Computed values

crystal  symmetry  theory  result
Ga2HgCaCl8  R-3  r2SCAN + SOC  valence spin splitting 0.00 meV; valence spin splitting coefficient α 0.00 eV Å; conduction spin splitting 0.00 meV; conduction spin splitting coefficient α 0.00 eV Å
Al2K3P3  P21/m  r2SCAN + SOC  valence spin splitting 0.00 meV; valence spin splitting coefficient α 0.00 eV Å; conduction spin splitting 0.00 meV; conduction spin splitting coefficient α 0.00 eV Å
TlLa5S8  I-4  r2SCAN + SOC  valence spin splitting 0.00 meV; valence spin splitting coefficient α 0.08 eV Å; conduction spin splitting 0.00 meV
CaPbB2O6  R-3  r2SCAN + SOC  valence spin splitting 0.00 meV; valence spin splitting coefficient α 0.00 eV Å; conduction spin splitting 0.00 meV; conduction spin splitting coefficient α 0.00 eV Å
RbKMoS4  P21/m  r2SCAN + SOC  valence spin splitting 0.00 meV; valence spin splitting coefficient α 0.00 eV Å; conduction spin splitting 0.00 meV; conduction spin splitting coefficient α 0.00 eV Å
B4O5F2  C2/m  r2SCAN + SOC  valence spin splitting 0.00 meV; valence spin splitting coefficient α 0.00 eV Å; conduction spin splitting 0.00 meV; conduction spin splitting coefficient α 0.00 eV Å
C16H13Br2ClN2O3  P21  r2SCAN + SOC  valence spin splitting 0.00 meV; conduction spin splitting 0.00 meV
Ba2SiSe2S2  P21/m  r2SCAN + SOC  valence spin splitting 0.00 meV; valence spin splitting coefficient α 0.00 eV Å; conduction spin splitting 0.00 meV; conduction spin splitting coefficient α 0.00 eV Å
VO5P  P4/nmm  r2SCAN + SOC  valence spin splitting 0.00 meV; valence spin splitting coefficient α 0.00 eV Å; conduction spin splitting 0.00 meV; conduction spin splitting coefficient α 0.00 eV Å
C4H6FKN2O6S  P-1  r2SCAN + SOC  valence spin splitting 0.00 meV; valence spin splitting coefficient α 0.00 eV Å; conduction spin splitting 0.00 meV; conduction spin splitting coefficient α 0.00 eV Å
CsSeO3F  P21/c  r2SCAN + SOC  valence spin splitting 0.00 meV; valence spin splitting coefficient α 0.00 eV Å; conduction spin splitting 0.00 meV; conduction spin splitting coefficient α 0.00 eV Å
ScYNa2O4  P2/m  r2SCAN + SOC  valence spin splitting 0.00 meV; valence spin splitting coefficient α 0.00 eV Å; conduction spin splitting 0.00 meV; conduction spin splitting coefficient α 0.00 eV Å
SrGeWO6  P312  r2SCAN + SOC  valence spin splitting 31 meV; conduction spin splitting 0.00 meV; conduction spin splitting coefficient α 0.09 eV Å
C11H13NO  P21  r2SCAN + SOC  valence spin splitting 0.00 meV; conduction spin splitting 0.00 meV
Li2ZnF4  C2/m  r2SCAN + SOC  valence spin splitting 0.00 meV; valence spin splitting coefficient α 0.00 eV Å; conduction spin splitting 0.00 meV; conduction spin splitting coefficient α 0.00 eV Å
Y3BO3S3  P-1  r2SCAN + SOC  valence spin splitting 0.00 meV; valence spin splitting coefficient α 0.00 eV Å; conduction spin splitting 0.00 meV; conduction spin splitting coefficient α 0.00 eV Å
Sr3ZnO4  Cmmm  r2SCAN + SOC  valence spin splitting 0.00 meV; valence spin splitting coefficient α 0.00 eV Å; conduction spin splitting 0.00 meV; conduction spin splitting coefficient α 0.00 eV Å
SbOF  P21/c  r2SCAN + SOC  valence spin splitting 0.00 meV; valence spin splitting coefficient α 0.00 eV Å; conduction spin splitting 0.00 meV; conduction spin splitting coefficient α 0.00 eV Å
In3Tl2RbCl6  C2/m  r2SCAN + SOC  valence spin splitting 0.00 meV; valence spin splitting coefficient α 0.00 eV Å; conduction spin splitting 0.00 meV; conduction spin splitting coefficient α 0.00 eV Å
H2O  C2221  r2SCAN + SOC  valence spin splitting 0.00 meV; conduction spin splitting 0.00 meV
TiP2S6  P42/m  r2SCAN + SOC  valence spin splitting 0.00 meV; valence spin splitting coefficient α 0.00 eV Å; conduction spin splitting 0.00 meV; conduction spin splitting coefficient α 0.00 eV Å
TlNO2  P3121  r2SCAN + SOC  valence spin splitting 11 meV; conduction spin splitting 35 meV; conduction spin splitting coefficient α 0.25 eV Å
ZrAg2Se3  P1  r2SCAN + SOC  valence spin splitting 20 meV; conduction spin splitting 5 meV
InAgGeS4  I-4  r2SCAN + SOC  valence spin splitting 10 meV; conduction spin splitting 0.00 meV
C6H13N15O5  P-1  r2SCAN + SOC  valence spin splitting 0.00 meV; valence spin splitting coefficient α 0.00 eV Å; conduction spin splitting 0.00 meV; conduction spin splitting coefficient α 0.00 eV Å
Sr4Si2O7F2  P21/c  r2SCAN + SOC  valence spin splitting 0.00 meV; valence spin splitting coefficient α 0.00 eV Å; conduction spin splitting 0.00 meV; conduction spin splitting coefficient α 0.00 eV Å
InBePO4  Pna21  r2SCAN + SOC  valence spin splitting 0.00 meV; conduction spin splitting 0.00 meV
Ag5Br2F3  C2/m  r2SCAN + SOC  valence spin splitting 0.00 meV; valence spin splitting coefficient α 0.00 eV Å; conduction spin splitting 0.00 meV; conduction spin splitting coefficient α 0.00 eV Å
Zr2LaNaO6  Imm2  r2SCAN + SOC  valence spin splitting 0.00 meV; conduction spin splitting 6 meV; conduction spin splitting coefficient α 0.10 eV Å
YCu2InO4  P-3m1  r2SCAN + SOC  valence spin splitting 0.00 meV; valence spin splitting coefficient α 0.00 eV Å; conduction spin splitting 0.00 meV; conduction spin splitting coefficient α 0.00 eV Å
Ca3Si9B36C  R3m  r2SCAN + SOC  valence spin splitting 0.00 meV; conduction spin splitting 0.00 meV
Al3TlCs2F12  R-3m  r2SCAN + SOC  valence spin splitting 0.00 meV; valence spin splitting coefficient α 0.00 eV Å; conduction spin splitting 0.00 meV; conduction spin splitting coefficient α 0.00 eV Å